DFT results

compound & space group & case & functional & remark & result \\
\hline
β-trisilicon tetranitride & - & H interstitial defect paired with a N vacancy, nitrogen site having 3 silicon neighbours, mean distance 1.74 Å, excess of spin-up over spin-down worth 0 μB at charge -2 and 1 μB at charge -3 & r²SCAN + one-dimensional multiphonon theory with HSE06 coupling & the repulsion is overstated; such values missed their lab check badly, and real capture can be far faster & electron capture cross section by direct multiphonon emission at 300 K for the defect in charge state -2 3.2e-24 cm² \\
protonolysis reaction IrCl3 + (CH3)2NNH2 → Ir(CH3N(CH3)NH)Cl2 + HCl in the gas phase & - & - & ωB97M-V//ωB97X-D3(BJ) & this method missed its lab check on activation energies; strong spin-orbit coupling is left out & ΔH‡(298 K) relative to separated reactants on the triplet surface -74.5 kJ/mol \\
V_Si-H complex near the interface of SiO$_2$ on polar 4H-SiC faces & - & depth 0.7 Å in the 4H-SiC, SiO$_2$ on Si-face (0001), interface 1 & HISS & one site in one model; the passivant doesn't stay bonded at the defect; the defect moves or rebonds away from this site; includes a wider rearrangement of the stack; its depth differs with its charge; the same calculation in HSE06 missed its lab check & Fermi level above the 4H-SiC VBM at which charge states +3 and 0 have equal formation energy 1.17 eV \\
hydrogen-terminated silicon (111) surface with a single hydrogen atom on every outermost silicon atom & - & ordered monolayer of the alkene C9H10 (Si-H* + R-CH=CH2 → Si-CH2CH2R*, R = benzyl), Γ = 5.21 molecules nm⁻², 2/cell & BEEF-vdW on rev-vdW-DF2 geometries & this kind of calculation missed its lab check; such changes were mostly too negative & work function shift relative to the uncoated surface, from the vacuum potential step in the absence of band bending -0.76 eV \\
zinc-blende gallium monophosphide & F$\bar{4}$3m & substitutional Cr on the Ga site, charge -2, spin 5/2, about Td symmetry, nucleus: Ga with 4 P at 2.36 to 2.37 Å, 5.44 Å from the atom with the most spin, mean of 6 alike & r²SCAN on HSE06 geometries & - & net unpaired spin inside the atomic Voronoi polyhedron 0.001 electrons \\
buckled-dimer Si$_{0.5}$Ge$_{0.5}$(100)p(2×2) surface without adsorbates & - & surface Si atom (bonded to 3 Ge, and to N of the adsorbate; 0.4 Å below the adsorbate-free surface's top heavy atom) beside reacted HfCp(NMe2)3 (split into C9H17HfN2 (on Ge) and C2H6N (on Si)), areal coverage of 0.82 per square nanometer & HSE06 ΔSCF on r²SCAN+rVV10 geometries & its lab check passed, but had no case like this; one random arrangement of the alloy; other products may be lower & Si 2p3/2 core ionization energy (relative to the vacuum level of the surface with no adsorbate, calibrated using one experimental peak) 104.61 eV; Si 2p3/2 core-level shift with respect to the substrate line 0.39 eV \\
GaN(10$\bar{1}$0) passivated with one NH$_2$ group on every outermost Ga and one H atom on every outermost N & - & band of the scissor of NH2 bonded to Ga and Hf (mixed with the scissor of NH2 bonded to Ga; one mode per cell) at the reacting site after the step N-H* + HfCl4 → N-HfCl3* + HCl, 1.0 nm² supercell & DFT-PBEsol & not checked against measurements; the product may have lower forms & IR intensity per cell with the field normal to the surface 2.4 km/mol \\
In-Ga-Zn oxide (amorphous, 2:3:1 metal atomic ratio) & - & Ga atom (neighbours O at 1.85, 1.92, 1.94 and 2.00 Å; H at 1.70 Å; nearest metal Ga at 2.90 Å; 1.7 Å from the defect) at interstitial H (charge -1; as H on metal; nearest metals Ga at 1.7 Å, Zn at 1.8 Å, Ga at 2.7 Å, Ga at 3.1 Å and In at 3.2 Å) & DFT (r2SCAN) & not checked against measurements; a learned potential made the glass; usually not the lowest form at this charge; without the cell's charged background, about 0.2 eV higher per unit of positive charge; with the core hole its sign may differ & Ga 1s binding energy shift in the initial-state approximation, relative to the Ga mean in the pristine film 0.06 eV; Ga 1s binding energy shift in the initial-state approximation, relative to the same atom without the defect 0.01 eV \\
α-Al2O3 & R-3c & Ca on Al's site next to Zn on Al's site, charge -1, spin 1/2, about C1 symmetry, nucleus: Zn with 5 O at 1.90 to 2.25 Å, part of the defect, 2.33 Å from the atom with the most spin & PBEsol on HSE06 geometries & - & ⁶⁷Zn electric quadrupole coupling e²qQ/h 19.1 MHz; net unpaired spin inside the atomic Voronoi polyhedron 0.040 electrons \\
Ni2Si & Pnma & Br trapped at a vacancy of Si, Br next to 10 Ni, including the vacancy's formation, Br taken from HBr with release of H2, removed Si referred to the pure element & RPBE on rescaled r²SCAN geometries & not checked against measurements & dissolution energy neglecting zero-point vibrations 4.86 eV; energy of dissolution (r2SCAN ZPVE included) 4.86 eV \\
a-InGaO (In:Ga = 2:1) & - & In atom (with a share of the trapped electrons; neighbours O at 2.16, 2.17, 2.20 and 2.64 Å; nearest metal In at 2.83 Å; 4.54 Å from the defect) at interstitial H (charge -1; as a hydroxyl; nearest metals Ga at 2.5 Å, In at 2.6 Å, In at 2.7 Å, Ga at 2.8 Å and In at 3.5 Å) & LAK ΔSCF on r²SCAN geometries & not checked against measurements; a learned potential made the glass; it may ionize in a larger cell; metals trap two of the electrons, and in HSE06 such forms are almost never as stable as charge +1; without the cell's charged background, about 0.2 eV higher per unit of positive charge & E$_B$(In 3d) − ⟨E$_B$(In 3d, defect-free film)⟩ -0.58 eV \\
beta-gallium sesquioxide & - & substitutional Ca on the Ga site paired with substitutional Be on the Ga site, charge -1, spin 1/2, on the Ga site with 4 O at a mean 1.84 Å and the Ga site with 6 O at a mean 2.00 Å, about C1 symmetry, nucleus: Ga with 4 O at 1.84 to 1.87 Å, 2.92 Å from the atom with the most spin & hybrid DFT (HSE06) & the isotropic part lacks core polarization & A$_{iso}$(⁶⁹Ga) -13.8 MHz; ⁶⁹Ga anisotropic hyperfine parameter b (A∥ = a + 2b) 0.62 MHz \\
reaction MoH2Cp2* → MoH2(cyclo[CCHCHCHCH])(Cp)* + H* on Mo(111) & - & - & harmonic transition-state theory on RPBE//rev-vdW-DF2 & it probably has a faster way to split; only an estimate, as no saddle converged; further bonds break past the saddle & log10 of the reactive sticking coefficient at 300 °C 0.0 \\
the aqueous cleavage of the Ta-N bond of TaO(OH)2-NHTaO(OH)2 (a cluster model of the oxidised surface of a nitride of Ta) by OH⁻ & - & 3 further explicit waters, etchant at 1 mol/L, hydrolysis & B3LYP-D4/C-PCM & this method missed its lab check; the metal has fewer neighbors than in many solids, so may react far more easily than its film; the metal may hold too few waters; ωB97M-V's barriers on metals are below measured ones; forms with a further bridge, which can be much lower, were left out & ΔG at 25 °C from the lower to the upper of the two points defining the ωB97M-V barrier 35.9 kJ/mol \\
rhodium aluminide & Pm$\bar{3}$m & randomly distributed substitutional Si on Al sites, concentration 6% on the aluminum sublattice, 2.8 per 100 sites overall & DFT-PBEsol & - & minimum interatomic distance r$_{min}$ for Si-Si pairs 3.04 Å; closest Si···Al contact 2.96 Å; closest Si···Rh contact 2.49 Å; minimum interatomic distance r$_{min}$ for Al-Al pairs 2.92 Å; closest Al···Rh contact 2.54 Å; minimum interatomic distance r$_{min}$ for Rh-Rh pairs 2.85 Å \\
RhSi & Pnma & Ca on Si's site, rich limits set by the pure elements or spontaneous vacancies, ignoring other compounds & PBEsol on r²SCAN geometries & not checked against measurements & defect formation energy of dissolved Ca, Rh-rich chemical potentials, bulk Ca reference 1.09 eV; defect formation energy of dissolved Ca, Si-rich chemical potentials, bulk Ca reference 2.86 eV \\
bare (101) surface of anatase TiO$_2$ & - & surface Ti atom (bonded to 5 O, and to F of the adsorbate; 0.8 Å below the adsorbate-free surface's top heavy atom) beside intact adsorbed CHF3, areal coverage of 0.86 per square nanometer & r²SCAN ΔSCF on r²SCAN+rVV10 geometries & its lab check passed, but had no case like this; its calibration, in a metal, may not carry over; less sure for a transition metal in a compound & Ti 2p3/2 core ionization energy (relative to the vacuum level of the surface with no adsorbate, calibrated using one experimental peak) 463.37 eV \\
In-Ga-Zn oxide (amorphous, 3:2:1 metal atomic ratio) & - & O atom (neighbours Ga at 1.81 Å (which has 4 O), In at 2.14 Å (6 O), In at 2.21 Å (5 O); 3.12 Å from the defect) at an O vacancy (charge 0; the missing O was bonded to 1 In, 1 Ga and 2 Zn; nearest metals Ga at 1.7 Å, Zn at 2.0 Å, In at 2.4 Å, Zn at 2.5 Å and Ga at 3.2 Å) & LAK with a full core hole on r²SCAN geometries & such values missed their lab check; a learned potential made the glass & O K-edge XAS onset shift vs. the same atom in the defect-free structure -0.62 eV; shift of the intensity-weighted mean energy of the O K-edge absorption vs. the same atom with the defect absent 0.18 eV \\
monoclinic ZrO2 & P21/c & interstitial N, net spin 1 μB at charge 0 and 0 μB at charge -1, in a metastable form at charge 0 & DD-r²SCAN & one charge is never the lowest (negative U); such barriers missed their lab check, and real ones can be far lower & electron capture barrier E$_b$ (classical, CCD, initial charge state q = 0) 0.54 eV; Marcus barrier for electron capture in charge state 0 0.38 eV \\
TDMAHf on a bare ruthenium (10$\bar{1}$0) surface & - & molecular adsorption, coverage 1.09 nm⁻² & vdW-DF2 & the same calculation in r2SCAN+rVV10 missed its lab check & ΔE$_{ads}$ (negative means binding) -2.41 eV \\
substrate-free film of 6 cation layers cut parallel to (0001) from a wurtzite-type AlN crystal (P63mc) & - & 2×2 lateral supercell (A = 33 Å²), F⁻ anions added on the positive polar face and H⁺ cations on the negative one, 2 per face & PBEsol on r²SCAN+rVV10 geometries & not checked against measurements; includes the effect of the field from its faces' net charge; the bare film is only metastable & E(products) − E(reactants) per pair of charges put on the faces when the bare slab takes up HF -5.794 eV \\
a-GaZnO (Ga:Zn = 1:5) & - & Zn atom (bonded to 4 O; 3.52 Å from the defect) at an O vacancy (charge 0; the missing O was bonded to 4 Zn; nearest metals Zn at 1.3 Å, Zn at 1.7 Å, Zn at 1.8 Å, Zn at 2.9 Å and Zn at 3.5 Å) & LAK on r²SCAN geometries & such values missed their lab check; a learned potential made the glass; the sign means little, as η is near 1 & C_Q(⁶⁷Zn) -12.4 MHz \\
beryllium and zirconium co-doped zinc blende GaN, 8.33 at.% Be and 8.33 at.% Zr on the cation sublattice & - & no applied stress, one SQS realization with cell contents Ga$_{40}$Be$_4$Zr$_4$N$_{48}$ & DFT (r2SCAN) & the same calculation in HSE06 missed its lab check & computed energy gap (counting any defect levels) 2.4 eV \\
oxygen at the Σ17 (530)[001] symmetric tilt boundary of bcc W & - & solute concentration at the boundary of 1 atom/0.88 nm² & RPBE & the same calculation in r2SCAN missed its lab check & segregation energy at the most stable site, relative to an interstitial site in bulk W (negative = favorable segregation) -2.75 eV \\